Computed values

GGA-PBE gives a sheet of Sb2Se3 (+2% biaxial strain in its plane) a mean distance to the nearest neighbour of 2.698 Å, a height between the outermost atoms of 5.687 Å, a shortest distance from Sb to its first shell of neighbours of 2.599 Å and a longest distance from Sb to its first shell of neighbours of 3.157 Å.
GGA-PBEsol predicts that monoclinic Ni3Au3Sn2 (Pm) (using the Ni3Cu3Sn2 cell parameters) has a mean distance to the nearest neighbour of 2.549 Å and a mean distance from the Au site to its 12 nearest neighbours of 2.659 Å.
GGA-PBEsol predicts that tetragonal ordered Ge0.2Si0.8C (I-4m2) (using the SnSi4C5 cell parameters) has a mean distance to the nearest neighbour of 1.937 Å and a mean distance from the Ge site to its 4 nearest neighbours of 1.996 Å.
PBE+D3(BJ) predicts that trigonal ordered AlSe0.5S0.5 (P3m1) (using the Ga2SeS cell parameters) has a mean distance to the nearest neighbour of 2.392 Å and a mean distance from the Al site to its 4 nearest neighbours of 2.433 Å.
GGA-PBE gives a nanosheet of Sn3Se5S (ε_biax = +2% in plane) a mean distance to the nearest neighbour of 2.704 Å, a height between the outermost atoms of 3.153 Å, a shortest distance from Se to its first shell of neighbours of 2.745 Å and a longest distance from Se to its first shell of neighbours of 2.769 Å.
GGA-PBE predicts that tetragonal ScGaAlN3 (I4mm) (uniaxial ε_[110] = +3%, ε_⊥ = 0) has a mean distance to the nearest neighbour of 2.042 Å, a shortest distance from Sc to its first shell of neighbours of 2.179 Å and a longest distance from Sc to its first shell of neighbours of 2.244 Å.
r²SCAN gives tetragonal ordered W0.5Mo0.5O3 (P4/nmm) (biaxially strained by +1% in the (001) plane, cell otherwise fixed) a mean distance to the nearest neighbour of 1.819 Å, a shortest distance from W to its first shell of neighbours of 1.741 Å and a longest distance from W to its first shell of neighbours of 1.916 Å.
GGA-PBEsol predicts that cobalt blue (CoAl2O4) (remark: not the ground state; doubtful) has a mean distance to the nearest neighbour of 1.922 Å and a lattice constant a of 8.095 Å. Experimentally, it has a = 8.103 Å (spinel, polycrystal).
GGA-PBEsol predicts that face-centered cubic aluminum (remark: doubtful) has a mean distance to the nearest neighbour of 2.842 Å and a mean distance from the Al site to its 12 nearest neighbours of 2.842 Å.
GGA-PBE gives Al8Te3Se2S3 (P4mm) (on the lattice of In8Te3Se2S3) a mean distance to the nearest neighbour of 2.650 Å and a mean distance from the Al site to its first shell of neighbours of 3.334 Å.
rev-vdW-DF2 predicts that hexagonal WVSe4 (P-6m2) (using the WMoSe4 cell parameters) has a mean distance to the nearest neighbour of 2.519 Å and a mean distance from the V site to its 6 nearest neighbours of 2.491 Å.
GGA-PBE predicts that orthorhombic ZrSnS4 (Imma) (using the TiSnS4 cell parameters) has a mean distance to the nearest neighbour of 2.553 Å and a mean distance from the Zr site to its 6 nearest neighbours of 2.559 Å.
GGA-PBEsol predicts that trigonal CdZnSSe (P3m1) (using the HgZnSSe cell parameters) has a mean distance to the nearest neighbour of 2.450 Å and a mean distance from the Cd site to its 4 nearest neighbours of 2.561 Å.
GGA-PBE predicts that PbSiCSn (Pmm2) (on the lattice of GeSiCSn) has a mean distance to the nearest neighbour of 2.113 Å and a mean distance from the Pb site to its 2 nearest neighbours of 2.530 Å.
GGA-PBEsol gives BaFBr (P4/nmm) (on the lattice of SrFBr) a mean distance to the nearest neighbour of 2.764 Å and a mean distance from the Ba site to its 4 nearest neighbours of 2.557 Å.
r²SCAN predicts that orthorhombic PtPb4 (Ccce) (using the PtSn4 cell parameters) has a mean distance to the nearest neighbour of 2.789 Å and a mean distance from the Pb site to its 4 nearest neighbours of 2.931 Å.
LDA gives monoclinic Ti2IrPtSi4 (Pm) (biaxially strained by +3% in the (100) plane, cell otherwise fixed) a mean distance to the nearest neighbour of 2.535 Å, a shortest distance from Ti to its first shell of neighbours of 2.605 Å and a longest distance from Ti to its first shell of neighbours of 3.148 Å.
GGA-PBE predicts that Hf3Zr3Ti2O16 (C2) (+1% biaxial strain in the (010) plane, other dimensions held) has a mean distance to the nearest neighbour of 1.988 Å, a shortest distance from Ti to its first shell of neighbours of 1.846 Å and a longest distance from Ti to its first shell of neighbours of 1.921 Å.
GGA-PBE predicts that tetragonal La2NiAl8 (P4/mmm) (sheared by +2.25% between the [001] and [110] axes) has a mean distance to the nearest neighbour of 2.816 Å, a shortest distance from Al to its first shell of neighbours of 2.527 Å and a longest distance from Al to its first shell of neighbours of 3.241 Å.
GGA-PBEsol gives trigonal Pb2Si4CGe5 (P3m1) (using the Sn2Si4CGe5 cell parameters) a mean distance to the nearest neighbour of 2.359 Å and a mean distance from the Pb site to its first shell of neighbours of 2.548 Å.
GGA-PBEsol gives rhombohedral RuCo3Si4 (R3) (sheared by +1.5% between the [0001] and [1-100] axes) a mean distance to the nearest neighbour of 2.306 Å, a shortest distance from Si to its first shell of neighbours of 2.283 Å and a longest distance from Si to its first shell of neighbours of 2.878 Å.
GGA-PBE predicts that BaSrHf2O6 (Fm-3m) (on the lattice of BaSrTi2O6) has a mean distance to the nearest neighbour of 2.157 Å and a mean distance from the Hf site to its 6 nearest neighbours of 1.992 Å.
GGA-PBEsol predicts that wurtzite MgO (P63mc) (+3% biaxial strain in the (11-20) plane, other dimensions held) has a mean distance to the nearest neighbour of 2.011 Å, a shortest distance from Mg to its first shell of neighbours of 2.011 Å and a longest distance from Mg to its first shell of neighbours of 2.024 Å.
r²SCAN predicts that orthorhombic PdAu2In3 (Cmmm) (biaxially strained by -3% in the (100) plane, cell otherwise fixed) has a mean distance to the nearest neighbour of 2.721 Å, a shortest distance from In to its first shell of neighbours of 2.669 Å and a longest distance from In to its first shell of neighbours of 3.211 Å.